Simulation summary

1. MnLaF5 [C2/c], Sc atom occupying a La lattice site, substitution level 1/4: LDA (remark: not the ground state) net spin moment of the cell 20 μB, largest spin moment on one atom 4.860 μB